Simulation summary

[r²SCAN] tetragonal BaTiO3 [P4mm], interstitial Ag (remark: the perfect host is probably unstable at 0 K): QTAIM charge of the Ag atom with the defect in the +3 charge state = 1.07 e, QTAIM charge of the Ag atom with the defect in the +2 charge state = 0.82 e, QTAIM charge of the Ag atom with the defect in the +1 charge state = 0.55 e